Computed values

monoclinic HfO2 (P21/c, monoclinic), complex formed by Y substituting for Hf and an interstitial H atom (Y_Hf–H_i), charge +1, spin 1/2, about C1 symmetry, nucleus: Y with 7 O at 2.16 to 2.39 Å, part of the defect, 2.39 Å from the atom with the most spin by DD-PBE0 on HSE06 geometries → spin density integrated over the atom's Voronoi cell -0.004 electrons
Si, interstitial Re atom (Re_i), charge 0, spin 1/2, about D2 symmetry, nucleus: Si with 4 Si at 2.35 to 2.36 Å, 4.5 Å from the atom with the most spin, mean of 4 alike, the higher in axial coupling's size of 2 such by r2SCAN on HSE06 geometries → spin density integrated over the atom's Voronoi cell 0.008 electrons
4H-SiC, complex formed by Mg substituting for Si and P substituting for C (Mg_Si–P_C), 4H polytype, charge +1, spin 1, on the quasi-cubic site of C and the quasi-cubic site of Si, about Cs symmetry, nucleus: P with 3 Si at 2.14 to 2.16 Å and 1 Mg at 2.36 Å, part of the defect, 3.19 Å from the atom with the most spin by r2SCAN on HSE06 geometries → spin density integrated over the atom's Voronoi cell 0.119 electrons